a bilayer of BiTeBr (Br-Bi-Te from the bottom) on BiTeBr (Te-Bi-Br from the bottom) in AbC AcB stacking (stacking order: bottom → top, anions: uppercase) was studied in HSE06 on r2SCAN+rVV10 geometries (remark: not checked against measurements), where its computed band gap Eg equals 2.14 eV. Within HSE06-D3(BJ), the band of the C-H stretch of CH bonded to two C and Ru (5 modes per cell) at the reacting site after the step N-H* + RuCp2 → N-Ru(C5H5)* + CpH on β-Si3N4(0001) (NH2: 6.0 nm⁻², NH: 6.0 nm⁻²) (cell area 1.5 nm²) (remark: not checked against measurements; the product may have lower forms) is found to have an IR intensity per cell with the field normal to the surface of 2.9 km/mol. Within DD-r2SCAN, Ti_Hf in hafnon (hafnium silicate) (total magnetic moment 0 μB for q = 0 and 1 μB for q = -1) (remark: such values missed their lab check) is found to have a PL FWHM (0 K, electron capture, initial charge 0) of 0.60 eV and an emission linewidth at 0 K for hole capture by the -1 charge state of 0.58 eV. SiH2I2* → SiH2I* + I* on Cl-precovered, Si-terminated CoSi2(111) (9.0 Cl/nm²) (surface cell area 1.12 nm²) was studied in RPBE//rev-vdW-DF2 (remark: the surface itself rearranges; the layer rearranges into a higher form than its reference, and a lower one may exist; may include a further rebuilding of the surface; only an estimate, as no saddle converged; the top lies below the separated reactants or products), where its Ea,rev (from separately adsorbed products) equals -0.55 eV. Within PW6B95-D3(BJ)//ωB97X-D3(BJ), the gas-phase formation of Nb(CH3O)4Cl and CH3OH from Nb(CH3O)5 and HCl by protonolysis (remark: the same calculation in ωB97M-V missed its lab check on transition metals' reaction enthalpies) is found to have a H(products) − H(reactants) at 298 K of -39.0 kJ/mol. A Ga atom (bonded to 4 O; 2.90 Å from the defect) at an O vacancy with one H 2.7 Å away (charge -1; as H on metal; the missing O was bonded to 1 In, 1 Ga and 1 Zn; the metals nearest to the vacant site are In at 1.3 Å, Ga at 1.6 Å, Zn at 2.7 Å, In at 3.1 Å and Ga at 3.4 Å) in InGaZnO4 quenched into the amorphous state at 270 K ps⁻¹ was studied in r2SCAN (remark: not checked against measurements; a learned potential made the glass; metals trap two of the electrons, and in HSE06 such forms are almost never as stable as charge +1; without the cell's charged background, about 0.2 eV higher per unit of positive charge; with the core hole its sign may differ), where its initial-state ΔBE(Ga 1s) vs. the Ga mean in the defect-free film equals 0.07 eV and its Ga 1s binding energy shift without final-state effects, relative to the same atom in the absence of the defect equals 0.06 eV. Within DLPNO-CCSD(T)/CBS//B3LYP-D4 plus ωB97M-V/SMD solvation, aqueous-phase HCl attack cleaving the Ti–N linkage of the TiF3-NH2 cluster representing an oxidized titanium nitride surface (extra explicit H2O: 3, etchant: 1 mol/L, preassociated, pathway: metal binds incoming ligand first) (remark: this method missed its lab check; the metal has fewer neighbors than in many solids, so may react far more easily than its film; the metal may hold too few waters; ωB97M-V's barriers on metals are below measured ones) is found to have a Gibbs free energy of activation ΔG‡ at 25 °C for the greatest climb from the reactants or any previously reached minimum of 66.4 kJ/mol and a lg(k/s⁻¹) per bond from Eyring theory at 25 °C and c(preassociated etchant) = 1 mol/L of 1.2. Within HSE06 ΔSCF on r2SCAN+rVV10 geometries, a surface Ga atom (bonded to 3 O, and to 2 F of the adsorbate; 1.5 Å below the adsorbate-free surface's top heavy atom) beside reacted MoF6 (split into F5MoO (with O from the slab, on Ga) and F (on Ga)) on hydroxylated (010) surface of β-Ga2O3 with OH densities of 5.8 nm⁻² (terminal) and 5.8 nm⁻² (bridging) (adsorbate coverage of 0.73 per nm²) (remark: its lab check passed, but had no case like this; its calibration, in a metal, may not carry over; other products may be lower) is found to have a Ga 2p3/2 BE (vs. E_vac of the adsorbate-free surface, one-point calibration to experiment) of 1123.09 eV. Within optB86b-vdW on r2SCAN geometries, Ti solute in rhodium silicide in Pnma (element-rich limits at μi = μi(pure element) or where a vacancy formation energy reaches zero, other compounds neglected) (remark: not checked against measurements) is found to have a Q_int (equilibrium, Rh-rich, from the most stable site) of 3.51 eV and a Q_int (equilibrium, Si-rich, from the most stable site) of 3.52 eV. the decomposition step of surface-bound cyclic CCHCH2CHCHCHCHCH to cyclic CCCH2CHCHCHCHCH plus adsorbed H on Rh(100) was studied in r2SCAN+rVV10//rev-vdW-DF2 (remark: not checked against measurements), where its reaction energy relative to isolated adsorbed species, without coadsorbate interactions equals -0.19 eV. interstitial hydrogen near the SiO2/Ge(001) heterointerface (site in a-SiO2 at 2.4 Å from interface no. 2, bound to 1 O in the +1 state and to 1 H in the -1 state) was studied in HISS (remark: one site in one model; one charge is only metastable; the defect moves or rebonds away from this site; its depth differs with its charge; the same calculation in HSE06 missed its lab check), where its (+1/0) charge transition level above the Ge VBM equals 1.17 eV. Within ωB97M-V/SMD//B3LYP-D4, the third transition state in the aqueous cleavage of the Hf-O bond of HfF3-OSi(OH)3 (a cluster model of a silicate of Hf) by HF (3 further explicit waters, etchant at 1 mol/L, a path on which the metal first binds the new group; at this point: Hf-O breaks) is found to have a WBI(Hf–O_leaving) of 0.13, an IAO charge on the central Hf atom of 1.90 e and a charge of the departing O atom in the intrinsic atomic orbital basis of -0.90 e. Within PBEsol ΔSCF on r2SCAN+rVV10 geometries, an Al atom (bonded to 3 C, and to O of the surface) of intact adsorbed Al2Me6 on hydroxyl-terminated α-Al2O3(0001) at a bridging OH coverage of 15.3 nm⁻² (adsorbate coverage of 0.73 per nm²) (remark: its lab check passed, but had no case like this; partly dissociated, with a bond stretched by over 18%; its calibration, in a metal, may not carry over) is found to have an Al 2p3/2 BE (vs. E_vac of the adsorbate-free surface, one-point calibration to experiment) of 77.10 eV. Within r2SCAN+rVV10, a Pt atom (bonded to 8 C) of intact adsorbed Pt(MeCp)Me3 on hydroxylated (-111) surface of monoclinic ZrO2 with 4.5 bridging OH groups per nm² (adsorbate coverage of 0.75 per nm²) is found to have a smallest bond length d(Pt–C) of 2.05 Å, a maximum Pt–C bond length of 2.37 Å and a Δz above the uppermost heavy atom of the adsorbate-free surface of 3.5 Å. Within HSE06-D3(BJ)//r2SCAN+rVV10, the reaction SiH4(g) + H* → SiH3* + H2(g) (exchange with a surface group; the molecule's H atom bonds to the surface group's H atom, and the rest of the molecule stays on the surface) at a surface P atom on H-capped InP(001)-2×2 (one H per dimer, 1.39 nm² cell) (remark: not checked against measurements) is found to have an energy change on going from the separated reactants to the separated products of -0.21 eV, a reaction energy for the lowest-energy site found, between separated reactants and separated products of -0.41 eV and an energy of reaction from isolated reactants to adsorbed products, before any product desorbs of -0.26 eV. An O atom (bonded to 1 Ga and 2 Zn; 4.00 Å from the defect) at interstitial H (charge -1; as H on metal; nearest metals Zn at 1.6 Å, Zn at 1.7 Å, Zn at 2.0 Å, Zn at 2.7 Å and Zn at 3.4 Å) in amorphous Ga-Zn oxide (Ga:Zn = 1:2) was studied in LAK on r2SCAN geometries (remark: such values missed their lab check; a learned potential made the glass; usually not the lowest form at this charge), where its ¹⁷O QCC (C_Q) equals 4.21 MHz.